PBEsol ΔSCF on r²SCAN+rVV10 geometries run on am-HfO2 with a surface F concentration of 6.7 at./nm², surface Hf atom (bonded to 6 O, and to Cl of the adsorbate; 3.9 Å below the adsorbate-free surface's top heavy atom) beside intact adsorbed ZrCl4, coverage = 0.84/nm2 (remark: its lab check passed, but had no case like this; one small patch, and a learned potential made the glass; the surface is metastable, as it has a lower form; a bond of the surface opens; less sure for a transition metal in a compound) finished: Hf 4f7/2 relative binding energy (substrate line set to zero) = 0.51 eV